The reaction SiH2Cl2(g) → SiHCl2* + H* (dissociative adsorption) at neighbouring atoms of two dimers in one row (bare Ge and bare Ge) on bare Ge(001)-2×1 surface (2.56 nm² cell) was studied in r2SCAN+rVV10, where its length of the new Si-Ge bond in the product equals 2.36 Å and its length of the new H-Ge bond in the product equals 1.54 Å.

The reaction SiH3Me → SiH2Me* + H* (SiH3Me = methylsilane) on bare Si0.5Ge0.5(100) slab whose surface dimers are buckled with p(2×2) periodicity (1.22 nm² cell) was studied in r2SCAN+rVV10 (remark: one random arrangement of the alloy), where its length of the new Si-Ge bond in the product equals 2.38 Å and its length of the new H-Si bond in the product equals 1.50 Å.